Calculated properties

rhombohedral MgIn2HfO6 (R3, No. 146), Ga_{In} (site 1 of 2), 1 in 8 | PET-OMAD-S+D3(BJ) (machine-learned potential) | ΔE_sub: -0.5 eV
SrTl2SnCl6 (R3), neutral Sr-on-Tl antisite (site 2 of 2), 30-atom cell | GW (G0W0@r²SCAN) | computed energy separation between the highest filled and lowest empty states: 2.736 eV
tetragonal CuPN2 (I-42d, No. 122), Sn_{Cu}, 1 in 8 | HSE | computed largest E_g near the Fermi energy: 1.214 eV | computed energy separation between the highest filled and lowest empty states: 0.000 eV
SrSc2In3 (P4/mmm) | GGA-PBEsol | density of states within about 0.2 eV of the Fermi energy: 0.721 states/eV per atom
Hf2ZrVSe8 (P2/m) | GGA-PBEsol | density of states within about 0.4 eV of the Fermi energy: 0.366 states/eV per atom | spin polarization near the Fermi level: 63.25 % | largest single-site spin moment (m_max): 1.703 μB
rhombohedral RhTeS2(11-20) (R-3m, No. 166), 10.6 Å film | HSE | vacuum work function: 4.6 eV
Mg3HfNi4 (P4/mmm) | HISS | computed E_gap: 0.0 eV
orthorhombic Sr2Ag3ZnAl4 (C222, No. 21), Au_{Ag} (4-fold site), 1 in 9 | r²SCAN | unit cell dimension a: 6.281 Å | lattice parameter b: 6.301 Å | unit-cell edge length c: 10.94 Å | mean dopant–neighbour distance over the 4 closest atoms: 2.565 Å | relative variation of the volume per atom: -0.279 %